DFT (PBE) predicts that TiO$_2$ (titanium dioxide) [P3$_2$21, No. 154] has a ΔE$_f$ of -3.00 eV per atom. In the lab, TiO2 (rutile, P42/mnm) shows a formation enthalpy of -944 kJ/mol (298 K). DFT (r2SCAN) gives Sn$_3$CGe$_2$ [P3m1, No. 156] a ΔE$_f$ of 0.48 eV per atom. PBE+D3(BJ) predicts that ordered GaTe$_{0.5}$Se$_{0.5}$ [P$\bar{6}$m2, No. 187] has a ΔE$_f$ of -0.41 eV per atom. MACE-MPA-0 (machine-learned potential) gives ordered In$_{0.25}$Ga$_{0.75}$P$_{0.25}$Sb$_{0.75}$ [Pm, No. 6] a ΔE$_f$ of -0.16 eV per atom. PET-MAD-S 1.6 (machine-learned potential) gives a free-standing 2D crystal of ordered Bi$_2$Se$_{0.5}$Te$_{2.5}$ [Pm, No. 6] (1L) (remark: doubtful: it includes the strain energy of another functional's geometry) a ΔE$_f$ of -0.28 eV per atom. DFT (PBE) predicts that α-potassium bifluoride [I4/mcm, No. 140] (remark: doubtful: it includes the strain energy of another functional's geometry) has a ΔE$_f$ of -2.28 eV per atom. When KHF2 (I4/mcm) is measured, the formation enthalpy is -927.7 kJ/mol (298.15 K). DFT (PBE) gives scandium platinum silicide (Sc$_2$Pt$_3$Si$_2$) [Pbam, No. 55] a ΔE$_f$ of -1.19 eV per atom. DFT (r2SCAN) gives lutetium gallium boride (LuGaB$_4$) [Cmmm, No. 65] a ΔE$_f$ of -0.31 eV per atom.